{"compound": "AlSb", "space_group": "F-43m", "experiment": "band gap = 1.58 eV (indirect)", "method": "B3PW91", "theoretical band gap [eV]": 2.16}